DFT results

Within HSE06 + Boltzmann transport with a constant relaxation time, BaNb7O9 (P4/mmm) (DFT-r2SCAN optimised crystal structure) (remark: the same calculation in r2SCAN missed its lab check on Hall coefficients for a constant mean free path; so anisotropic that a polycrystal's value can lie far from the mean) is found to have an ordinary Hall effect (OHE) coefficient in a weak a-axis magnetic field at 295 K (negative for electrons) of -6.45 ×10⁻¹⁰ m³/C, a RH (ordinary, B → 0, B ∥ c, T = 295 K, negative if electron-like) of -2.47 ×10⁻¹⁰ m³/C and an ordinary Hall effect (OHE) coefficient averaged over orientations at 295 K (weak field, negative for electrons) of -5.12 ×10⁻¹⁰ m³/C.
A Ga atom (bonded to 5 O; 2.82 Å from the defect) at interstitial H (charge -1; as H on metal; nearest metals Ga at 1.7 Å, Ga at 1.8 Å, Ga at 2.3 Å, Ga at 2.8 Å and In at 3.3 Å) in amorphous InGaO_x (In/Ga = 1/5) was studied in r2SCAN (remark: not checked against measurements; a learned potential made the glass; usually not the lowest form at this charge; without the cell's charged background, about 0.2 eV higher per unit of positive charge; with the core hole its sign may differ), where its Ga 1s binding energy shift in the initial-state approximation, relative to the Ga mean in the pristine film equals -0.27 eV and its initial-state contribution to the Ga 1s binding energy shift, referenced to the same atom with no defect present equals -0.03 eV.
Within LAK, RbAu3Ga2 (Pnma) (r2SCAN structure, axes b < c < a) is found to have an average carrier speed at the Fermi level of 5.62 ×10⁵ m/s.
Within r2SCAN-D4/SMD//B3LYP-D4, the aqueous reaction H13FSi9 (SMILES F[Si]12[SiH2][SiH]3[SiH2][SiH]([SiH2][SiH]1[SiH2]3)[SiH2]2) + H2O2 → H13FOSi9 (SMILES F[Si]12O[SiH2][SiH]3[SiH2][SiH]([SiH2][SiH]1[SiH2]3)[SiH2]2) + H2O (undissociated molecules at 1 mol/L in pure water, no explicit solvent) (remark: checked against only a few measurements) is found to have a Gibbs free energy change for the reaction at 25 °C of -497.7 kJ/mol.
Within RPBE//r2SCAN+rVV10, the removal of one surface atom as SiCl(g) on Si(100)-(2×1):Cl with one Cl on each dimer atom (1.18 nm² surface cell) (remark: not checked against measurements; an upper bound) is found to have an energy required for removal at the least strongly held site found, any ligands being taken from the surface of 5.05 eV.
Within HSE06 on r2SCAN geometries, a Ga atom (bonded to 4 O; 3.48 Å from the defect) at interstitial H (charge -1; as a hydroxyl; nearest metals Zn at 2.4 Å, In at 2.6 Å, In at 2.6 Å, In at 2.9 Å and Zn at 3.2 Å) in underdense amorphous InGaZnO4 of density 4.75 g/cm³ (remark: such values missed their lab check; a learned potential made the glass; it may ionize in a larger cell; metals trap two of the electrons, and in HSE06 such forms are almost never as stable as charge +1) is found to have a nuclear quadrupole coupling constant C_Q of ⁷¹Ga of 7.7 MHz.
a slab model of the orthorhombic Pca21 HfO2 (001) surface (free-standing, 6 cation layers) (polar axis along c, 1×2 supercell (52 Å²) with 2 OH⁻ adsorbed on the positive surface and 2 H⁺ on the negative, 1 Zr substituting for Hf in the positive surface's outermost cation layer) was studied in one-shot HSE06 on r2SCAN+rVV10 orbitals and geometries (remark: not checked against measurements), where its solution energy (taking up monoclinic ZrO2 and giving off monoclinic HfO2) equals -0.076 eV per Zr.
the reaction AlH3(N(CH3)3)(g) + MoO2I2(g) → Mo(s) + 1/2 AlI3(g) + 1/2 AlI(g) + HCN(g) + 2 CO(g) + 11/2 H2(g) was studied in optB88-vdW//rev-vdW-DF2 (remark: this method missed its lab check, putting depositions too far uphill), where its ΔE_elec of reaction equals 5.57 eV, its free energy of reaction, ΔGr, at 200 °C and a partial pressure of 1 bar for each gas equals -0.28 eV, its free energy of reaction, ΔGr, at 300 °C and a partial pressure of 1 bar for each gas equals -1.29 eV and its free energy of reaction, ΔGr, at 400 °C and a partial pressure of 1 bar for each gas equals -2.30 eV.